Cs2KRhCl6 (space group Fm-3m, no. 225) | AM05 (remark: doubtful: it includes the strain energy of another functional's geometry) | ΔH_f -1.44 eV/atom
Rh2Al3 (space group I4/mmm, no. 139) | LDA (remark: doubtful: it includes the strain energy of another functional's geometry) | ΔH_f -0.88 eV/atom
LaAg3O4 (space group Pm-3n, no. 223) | MS1 (remark: doubtful: it includes the strain energy of another functional's geometry) | ΔH_f -1.16 eV/atom
Zr3B2 (space group P4/mbm) | PET-OMat-S (machine-learned potential) | ΔH_f -0.44 eV/atom
CuMn3Ag2 (space group Pm, no. 6) | GAM (remark: doubtful: it includes the strain energy of another functional's geometry) | ΔH_f 0.18 eV/atom
VGe2 (space group I4/mmm) | LDA | ΔH_f -0.17 eV/atom
Nb10Sn7 (space group P-31m) | PET-OMat-S (machine-learned potential) | ΔH_f -0.08 eV/atom
Cu2HgGeSeTe3 (space group Cm, no. 8) | HSE06 (remark: doubtful: it includes the strain energy of another functional's geometry) | ΔH_f -0.25 eV/atom
MoIr3Co2 (space group P-6m2, no. 187) | PBEsol | ΔH_f -0.06 eV/atom
MgIn2SnO6 (space group P-6m2) | MACE-MPA-0 (machine-learned potential) | ΔH_f -1.81 eV/atom
Ta2MoSi2C5 (space group P3m1, no. 156), P3m1 atomic arrangement with 36% mixed pairs | rMS-RPBEl (remark: doubtful: it includes the strain energy of another functional's geometry) | ΔH_f 0.16 eV/atom
Au2ZnGa3 (space group P4_2/mcm, no. 132) | r2SCAN+SOC | ΔH_f -0.23 eV/atom
Rb5CuBiSb (space group R3m, no. 160) | vdW-DF-cx (remark: doubtful: it includes the strain energy of another functional's geometry) | ΔH_f -0.39 eV/atom
Mn3SO8 (space group P2, no. 3) | r²SCAN (remark: not the ground state) | ΔH_f -1.61 eV/atom
Cs3TaSe4 (space group I-42m, no. 121) | PBEsol | ΔH_f -1.03 eV/atom
MnZn (space group P4/mmm, no. 123) | SevenNet-l3i5 (machine-learned potential) | ΔH_f 0.00 eV/atom